DFT results

freestanding (111)-oriented Hf₀.₅Zr₀.₅O₂ thin film 6 cation layers thick, cut from the ferroelectric orthorhombic Pca2_1 phase, polar axis c, Hf and Zr in alternate planes, with 1 × (OH⁻ added on the positive face and H⁺ added on the negative face), doped with 1 Ge for Hf per 45 Å² cell, dopants in the outermost cation layer at the polarization's negative face | one-shot HSE06 on r2SCAN+rVV10 orbitals and geometries (remark: not checked against measurements; includes a lasting rearrangement of the host) | solution energy E_sol of Ge from rutile-type GeO₂, with release of monoclinic HfO₂ 0.464 eV per Ge